Computed values

* tetragonal WPt₆Au [P4/mmm], Pd incorporated on the Au sublattice (PdAu), sublattice concentration 1/4: r2SCAN substitution energy -0.24 eV
* monoclinic FeNbO₄ (iron orthoniobate) [C2/m], N incorporated on the O sublattice (NO) (site 2 of 4), sublattice concentration 1/24: r2SCAN (remark: not the ground state) substitution energy 4.48 eV